DFT results

Calculations on Sc3Tl3Te2Se4 in C2/m with DFT-r2SCAN yield an E_f of -1.32 eV/atom.
Calculations on Al2GaAs3 in Imm2 with DFT-r2SCAN yield an E_f of -0.56 eV/atom.
With DFT-r2SCAN, we obtain for Hf3ScN in Pmn21 an E_f of -0.81 eV/atom.
With DFT-r2SCAN, we obtain for CdPd2Ca in I4/mmm an E_f of -0.58 eV/atom.
Calculations on Hf3SiN in Cmcm with DFT-r2SCAN yield an E_f of -1.25 eV/atom.
With DFT-r2SCAN, we obtain for Sn2GaTa5 in I4/mcm an E_f of -0.13 eV/atom.
Calculations on BaC in C2/m with DFT-r2SCAN yield an E_f of -0.08 eV/atom.
Calculations on Zr3Lu4O12 in P-1 with r2SCAN+rVV10 yield an E_f of -3.88 eV/atom.
With DFT-r2SCAN, we obtain for indium(III) bromide in Fddd an E_f of -1.02 eV/atom. Experimentally, InBr3 (C2/m) has a formation enthalpy of -1.06 eV/atom (298 K).
Calculations on Sr4CdSi in P21/m with DFT-r2SCAN yield an E_f of -0.32 eV/atom.
With DFT-r2SCAN, we obtain for AlGa2Lu in Cmcm an E_f of -0.47 eV/atom.
With DFT-r2SCAN, we obtain for K7CN2 in P-3m1 an E_f of -0.26 eV/atom.
With DFT-PBEsol, we obtain for NaCaLaO2F4 in Cm an E_f of -3.07 eV/atom.
Calculations on Rh7Y4As6 in Im-3m with DFT-r2SCAN yield an E_f of -1.10 eV/atom.
With DFT-r2SCAN, we obtain for CaBeO2 in P3121 an E_f of -3.06 eV/atom.
Calculations on ScDySe3 in Pnma with r2SCAN+rVV10 yield an E_f of -2.07 eV/atom.
Calculations on Ti4Li3O8 in R-3m with DFT-r2SCAN yield an E_f of -2.93 eV/atom.
Calculations on ZrSb4O8 in P-4b2 with r2SCAN+rVV10 yield an E_f of -1.89 eV/atom.
With DFT-r2SCAN, we obtain for NiScH6 in R-3m an E_f of -0.18 eV/atom.
Calculations on BaMn2As2O8 in R-3 with r2SCAN+U yield an E_f of -2.10 eV/atom.
With r2SCAN+rVV10, we obtain for ordered Mg3As1.5P0.5 in P42/nmc an E_f of -0.76 eV/atom.
Calculations on Y3GeSi5 in P-62m with DFT-r2SCAN yield an E_f of -0.53 eV/atom.
Calculations on SnSbSe3 in P21/m with r2SCAN+rVV10 yield an E_f of -0.33 eV/atom.
Calculations on ZrKRbTe3 in C2/m with r2SCAN+rVV10 yield an E_f of -1.21 eV/atom.